Calculated properties

Formula & Theory & Remark & Surface reaction energy ΔE, each adsorbate in its own cell [eV] \\
\hline
reaction Ru(EtCp)2* → Ru(cyclo[C(CHCH3)CHCHCHCH])(EtCp)* + H* on Ru(0001) & optB88-vdW//rev-vdW-DF2 & this method puts whole depositions too far uphill & -1.85 \\